DFT results

At the r2SCAN with spin–orbit coupling level, rhombohedral CrO(OH) (space group No. 160) shows an orbital moments (spins along [−0.26 −0.13 1], Cr) of -0.024 μB.
At the r²SCAN level, cubic francium aluminum fluoride (Fr<sub>2</sub>AlF<sub>6</sub>) (space group No. 225) shows an electrons per atom (filled shells, Al 3p) of 0.5, a band centre from the valence band top (filled shells, Al 3p) of -2.87 eV, an electrons per atom (filled shells, F 2p) of 5.6 and a band centre from the valence band top (filled shells, F 2p) of -1.36 eV.
According to r2SCAN with HSE06 band edges, a Fe dopant on a Sr site in rock salt SrO (growth conditions giving the lowest defect formation energy) has a formation energy with Fermi level at valence band top (charge +3) of -2.11 eV, a formation energy with Fermi level at valence band top (charge +2) of -1.96 eV and a formation energy with Fermi level at valence band top (charge +1) of -0.74 eV.
According to r2SCAN with HSE06 band edges, W on the La site in rhombohedral lanthanum tungsten oxide (La<sub>6</sub>WO<sub>12</sub>) (space group No. 148) (growth conditions giving the lowest defect formation energy) has a formation energy with Fermi level at valence band top (charge +3) of -7.89 eV, a formation energy with Fermi level at valence band top (charge +2) of -4.64 eV, a formation energy with Fermi level at valence band top (charge +1) of -1.03 eV, a formation energy with Fermi level at valence band top (charge 0) of 2.78 eV, a formation energy with Fermi level at valence band top (charge -2) of 12.08 eV and a formation energy with Fermi level at valence band top (charge -3) of 16.38 eV.
According to r2SCAN+rVV10, orthorhombic neodymium telluride (NdTe<sub>3</sub>) (space group No. 63) has a daylight through a 10 nm film of 57 %.
According to r2SCAN+rVV10 and r2SCAN, orthorhombic zirconium tin telluride (ZrSnTe<sub>4</sub>) (space group No. 36) has a hole polaron mass of 0.44 m_e.
According to r²SCAN, the 197Au Mössbauer spectrum of V3Au (space group Cmmm) has a quadrupole splitting (Au) of 1.24 mm/s, a field gradient Vzz (Au) of 11.6 ×10²¹ V/m² and a field gradient's asymmetry (Au) of 0.05.
According to r2SCAN+rVV10, the 193Ir Mössbauer resonance in rhombohedral lanthanum iridium telluride (La<sub>4</sub>Ir<sub>2</sub>Te) (space group No. 166) has a quadrupole splitting (Ir) of -0.73 mm/s, a field gradient Vzz (Ir) of -4.72 ×10²¹ V/m² and a field gradient's asymmetry (Ir) of 0.00.
According to r²SCAN, tetragonal intermetallic FePtAu<sub>2</sub> (space group No. 99) has a field gradient Vzz (Pt) of 10.1 ×10²¹ V/m² and a field gradient's asymmetry (Pt) of 0.00.
At the r2SCAN with spin–orbit coupling level, tetragonal intermetallic Ni<sub>15</sub>RhAl<sub>4</sub> (space group No. 123) shows a magnetic anisotropy constant of -0.071 MJ/m³ and a magnetic anisotropy energy of -0.016 meV per magnetic atom.
At the r2SCAN+U+rVV10 shifted to the HSE06 gap level, monoclinic cesium zinc vanadium chloride (CsZnVCl<sub>6</sub>) (space group No. 5) shows an onset of direct absorption at 10 per μm of 4.64 eV.
According to HSE06 with spin–orbit coupling, the GaN–In<sub>0.125</sub>Al<sub>0.6875</sub>Ga<sub>0.1875</sub>N heterointerface, pseudomorphic on ZnO(10−10) (remark: this method failed a lab check: barrier for holes) has a hole barrier from the first layer into the second of 0.348 eV.
At the HSE06 with spin–orbit coupling level, AlP0.75Sb0.25/GaAs on GaAs(001) (remark: the electron barrier from the first layer into the second and hole barrier from the first layer into the second missed their lab checks) shows an electron barrier from the first layer into the second of 0.105 eV.
According to r2SCAN+rVV10 with HSE06 band edges, a film of InGaN<sub>2</sub> (010) [wurtzite (10-10)] on orthorhombic BiVO<sub>4</sub> (010) (remark: this method missed its lab check) has a conduction offset (film less substrate) of -0.11 eV.
According to HSE06 with spin–orbit coupling, electrons in BaCaGaF7 (space group P2/c) has a Seebeck coefficient at 300 K (doping 1e+18 per cm³) of -416 μV/K, a Seebeck coefficient at 300 K (doping 1e+19 per cm³) of -225 μV/K and a Seebeck coefficient at 300 K (doping 1e+20 per cm³) of -75 μV/K.
According to r²SCAN, InSb covered by amorphous Zr<sub>0.3</sub>Ti<sub>0.7</sub>O<sub>2</sub> (remark: a learned potential made the glass; this method failed its lab check) has an insulator density of 3.788 g/cm³ and an insulator's optical permittivity of 4.519.